With r2SCAN+rVV10, we obtain for a free-standing (101) slab of tetragonal (P42/nmc) HfO$_{2}$ with 5 cation layers (indices referred to a 3.6 × 3.6 × 5.2 Å cell, 1 O adsorbed as peroxide per 45 Å² surface cell on each side) (remark: not checked against measurements; the k-mesh can miss a band edge) a bulk-referenced electron affinity (average of the two surfaces) of 3.10 eV.
Calculations on a slab model of the monoclinic Hf$_{0.5}$Zr$_{0.5}$O$_{2}$ (110) surface (P21/c, free-standing, 8 cation layers) (Hf/Zr alternating plane by plane, ε$_{xx}$ = ε$_{yy}$ = -3%, unpassivated) with HSE06 on r2SCAN+rVV10 geometries (remark: not checked against measurements; the k-mesh can miss a band edge) yield an electron affinity (EA) from the bulk conduction band minimum, higher-vacuum-level face of 1.21 eV and an electron affinity (EA) based on the bulk conduction band edge, on the side where the vacuum level is lower of 1.16 eV.
Calculations on an antipolar o-ZrO$_{2}$ (100) film (Pbca, freestanding, 8 cation layers thick) (Miller indices referred to a 10.1 × 5.3 × 5.1 Å cell, clean surface) with one-shot HSE06 on r2SCAN+rVV10 orbitals and geometries (remark: not checked against measurements; the k-mesh can miss a band edge) yield a bulk-referenced electron affinity (average of the two surfaces) of 2.92 eV.